CuIrW2 (Pmm2, orthorhombic) by DFT-PBEsol -> bulk modulus B_0 308 GPa
Al2MgSe4 (Fd-3m, cubic) by DFT-PBEsol -> bulk modulus B_0 68 GPa
NbW (Pm-3m) by DFT-PBE -> bulk modulus B_0 235 GPa
ordered In0.5Ga0.5N (P3m1, trigonal), +2.4% equibiaxial strain in (0001) by DFT-PBEsol -> bulk modulus B_0 134 GPa